First-principles data

Mg$_{3}$CdZn$_{3}$O$_{7}$ (Cm), V$_\text{Mg}^{0}$ (site 1 of 3), supercell of 28 atoms by HSE06 (remark: doubtful: the run may have ended in a false, metastable or unconverged electronic or spin state) → net spin moment of the cell 2 μB
KRhSe$_{2}$ (P$\bar{3}$m1), (10$\bar{1}$0) slab, 16.5 Å thick layer by LDA → ionization energy 3.4 eV
HfPtSe2Te2 (P-3m1), Bi substituting for Te, 1 in 8 by rVV10 → density of states within about 0.4 eV of the Fermi level 0.283 states/eV per atom
CaPuO4 (R-3m), (11-20) surface, 3.8 Å film by PBEsol+U+SOC → net magnetic moment 0.3 μB/atom
CaNbB$_{4}$ (P6/mmm), (11$\bar{2}$0) slab, 6.2 Å thick layer by r2SCAN+D3(BJ) → work function 3.6 eV
orthorhombic SrCuO$_{2}$ by rVV10 → density of states within about 0.4 eV of the Fermi level 0.183 states/eV per atom
Y$_{2}$VO$_{5}$ (C2/c), W$_\text{Y}$ (6-fold site), 1 of 8 replaced by r2SCAN → lattice constant a 15.05 Å, lattice constant b 6.731 Å, lattice constant c 10.14 Å, mean distance from the doped site to its 6 nearest neighbours 2.021 Å, change in volume per atom -2.874 %
tungsten ditelluride (P$\bar{6}$m2), freestanding sheet, 2-layer stack by r2SCAN+rVV10 → mean electron effective mass 0.30 m_e
Rb$_{2}$KPdF$_{6}$ (I4/m), V$_\text{F}^{0}$ (2-fold site), supercell of 30 atoms by r2SCAN → largest shift of a host atom 0.638 Å
La4Ni3Pb4 (R3), neutral Ni-on-Pb antisite (7-fold site), 33-atom cell by HSE06 → density of states within about 0.4 eV of the Fermi level 0.546 states/eV per atom
iron disilicide (P4/mmm) by LDA → density of states within about 0.4 eV of the Fermi level 0.423 states/eV per atom
Sc$_{3}$ZnO (P6$_{3}$/m), V$_\text{O}^{0}$, vs. pure elements, 30 atoms/cell by PBEsol → formation energy 6.2 eV